ωB97M-V//r2SCAN+rVV10 gives atomic H adsorbed on α-cristobalite SiO2(101) with 4.9 Si-H per nm² (coverage 0.61 per nm²) (remark: not checked against measurements; at best metastable, as a reacted form is lower in r2SCAN+rVV10) an adsorption energy E_ads (negative = exothermic) of 0.03 eV and an E_ads (vs. ½ H2) of 2.38 eV.